DFT results

interfacial diffusion of Zn at the Mo(110)/β-Si3N4(0001) coincidence interface, matched at 15:2 surface cells, rotated by 19.5°, Si3N4 strained by 3.6% and 1.5% by RPBE (remark: the same calculation in r2SCAN missed its lab check; an idealized interface) -> segregation energy from its most stable site in bulk Mo (negative if bound) -0.74 eV
B diffusion along the Σ9 (221)[1-10] symmetric tilt grain boundary in bcc Mo by r2SCAN (remark: this method missed its lab check) -> segregation energy from its most stable site in bulk Mo (negative if bound) -2.94 eV